Computed values

Q: What does PBE+D3 give for antifluorite K2Se in Fm-3m, No. 225 (remark: doubtful: it includes the strain energy of another functional's geometry)?
A: The enthalpy of formation is -1.11 eV per atom.
Experiment gives it a formation enthalpy of -372.6 kJ/mol.

Q: What does PBE+D3 give for the (10-10) surface of cinnabar CdTe in P3121 (5.2 Å film)?
A: The calculated band gap Eg is 1.38 eV.
In the lab, bulk CdTe (zincblende, F-43m) shows a band gap of 1.49 eV (298 K, direct).

Task: estimate the PBE+D4 result for neutral H_i in NaH in I4/mmm, No. 139 (under +0.5% of biaxial strain in the (001) plane, 32-atom cell).
Answer: total spin moment per cell 1 μ_B and maximum local spin moment 0.334 μ_B

Q: What does rSCAN give for the CuAl3(10-10) surface in P-3m1, No. 164 (9.7 Å film) (remark: doubtful: it includes the strain energy of another functional's geometry)?
A: The specific surface energy is 0.62 J/m2.

Q: What does GGA-PBEsol give for Ta2NbGe6 in C222, No. 21?
A: The D(EF) is 0.445 states/eV per atom.

Task: estimate the PET-OMAD-S (machine-learned potential) result for a sheet of 2H-SnS2 in P-3m1 (1 layer) (remark: doubtful: it includes the strain energy of another functional's geometry).
Answer: enthalpy of formation -0.43 eV per atom

Q: What does SevenNet-0 (machine-learned potential) give for neutral O_i in AuCu3-type ScIn3 in Pm-3m, No. 221 (32-atom cell, In-rich)?
A: The formation energy E_f is -3.10 eV.

Q: What does GGA-PBEsol give for Co4IrPtNi2Si8 in Cm?
A: The Pt–neighbour distance averaged over the 10 closest atoms is 2.570 Å and the Ir–neighbour distance averaged over the 10 closest atoms is 2.548 Å.

Q: What does LDA give for a sheet of MoSeTe in P63mc (2 layers)?
A: The cleavage energy is 0.30 J/m2.

Task: estimate the GGA-PBEsol result for Pb_Al in InAlSb2 in P-4m2, No. 115 (under +1% of biaxial strain in the (001) plane, 25% Pb).
Answer: a-axis length 4.526 Å, lattice parameter c 6.471 Å, mean distance between the dopant and its 4 nearest neighbours 2.920 Å and relative variation of the volume per atom 3.311 %

Q: What does GGA-PBE give for the rutile-type MgH2(100) surface (9.0 Å film)?
A: The slab thickness d between the centres of the outermost atoms is 8.781 Å and the shortest nearest-neighbor distance is 1.880 Å.

Task: estimate the mBJ result for N_O (site 1 of 3) in GeSi2O6 in C2, No. 5 (16.7% N).
Answer: calculated ε(lowest unoccupied) − ε(highest occupied) 4.539 eV